First-principles data

low-density amorphous structure of InGaZnO4 at 4.75 grams per cubic centimetre, In atom (bonded to 5 O; 3.91 Å from the defect) at an O vacancy holding one H (charge +1; as H on metal; the missing O was bonded to 2 In and 1 Ga; nearest metals Ga at 1.9 Å, In at 2.1 Å, In at 2.5 Å, Ga at 3.3 Å and In at 3.7 Å) by LAK on r2SCAN geometries (remark: such values missed their lab check, which had only other elements; a learned potential made the glass; the sign means little, as η is near 1) → ¹¹⁵In quadrupolar coupling constant C_Q -227 MHz